Computed values

orthorhombic IrTi [Cmcm] by r2SCAN -> ⟨q_Bader⟩(Ti) 1.57 e, ⟨q_Bader⟩(Ir) -1.57 e